When PdSe3U (space group #62) is calculated with HSE06, the theoretical lowest direct bandgap is 0.93 eV.